Computed values

| Formula | Symmetry | Case | Functional | Remark | Result | lab value |
|---|---|---|---|---|---|---|
| NaBaVO4 | P3m1 | - | hybrid DFT (HSE06) | - | calculated band gap 5.3 eV | - |
| RhScF6 | R-3, rhombohedral | - | DFT (r2SCAN) | - | volume 13 Å³/atom | - |
| TcWNa2O6 | P-1, triclinic | - | r²SCAN+U | - | volume 12 Å³/atom | - |
| NeVOF2 | P4mm, tetragonal | - | DFT (r2SCAN) | - | density 3.63 g/cm³; cohesive energy 4.21 eV/atom | - |
| WCrI6 | R3, rhombohedral | - | r²SCAN+rVV10 | - | calculated band gap 0.6 eV | - |
| KMnCl3 (potassium manganese chloride) | Pnma, orthorhombic | - | r²SCAN+U+rVV10 | - | density 2.79 g/cm³; energy above competing phases -29 meV/atom | KMnCl3 (tetragonal perovskite): density = 2.67 g/cm³ (flotation in toluene) |
| LuB3O6 | P2_1, monoclinic | - | DFT (r2SCAN) | - | calculated band gap 6.2 eV | - |
| NbCrF6 | R-3, rhombohedral | - | r²SCAN+rVV10 | - | net magnetic moment 0.6 μB/atom | - |
| Cs2CrO3 | C2/c | - | r²SCAN+U | the magnetic order is undecided | largest atomic moment 1.59 μB; magnetisation 0.20 T; lead of parallel spins over the best other order 0.0 meV per magnetic atom | - |
| VTiO4 | Cmmm, orthorhombic | - | r²SCAN+U | - | net magnetic moment 0.0 μB/atom | - |
| Nb3TeI4Cl3 | P3m1 | - | r²SCAN+rVV10 | - | volume 29 Å³/atom | - |
| PbBa2 | Pnma, orthorhombic | - | r²SCAN+rVV10 | - | formation energy -0.7 eV/atom | formation enthalpy = -201 kJ/mol |
| TlF3 | Pnma | - | DFT (r2SCAN) | - | shear modulus 35 GPa; Young's modulus 90 GPa | - |
| NOBr (nitrosyl bromide) | Pnma, orthorhombic | - | r²SCAN+D4 | - | density 2.95 g/cm³; energy above competing phases 173 meV/atom | - |
| ScBe2C2 | P-3m1 | - | DFT (r2SCAN) | - | calculated band gap 0.0 eV | - |
| CaC2-type strontium carbide | - | - | DFT (PBE) | - | net magnetic moment 0.0 μB/atom | - |
| Fe2K3Br2Cl7 | C2/m, monoclinic | - | r²SCAN+U+rVV10 | - | formation energy -1.5 eV/atom | - |
| Co2LiP2 | I4/mmm, tetragonal | - | DFT (r2SCAN) | the magnetic order is undecided | net magnetic moment 0.1 μB/atom | - |
| MnFe2NbO6 | P1 | - | DFT (r2SCAN) | - | volume 11 Å³/atom | - |
| K3V(O2)4 (potassium tetraperoxovanadate) | I-42m, tetragonal | NM calculation | DFT (r2SCAN) | - | density 2.88 g/cm³; cohesive energy 3.93 eV/atom | - |
| BiOF | P4/nmm | - | hybrid DFT (HSE06) | - | calculated least direct gap 3.28 eV | band gap = 3.4 eV |
| CaAl2Se4 | Cccm | - | r²SCAN+rVV10 | - | volume 25 Å³/atom | - |
| Mg2SiS4 | I-42m | - | hybrid DFT (HSE06) | - | formation energy -1.2 eV/atom | - |
| Ni2PdF6 | P42/mnm | - | DFT (r2SCAN) | - | shear modulus 30 GPa; Young's modulus 84 GPa | - |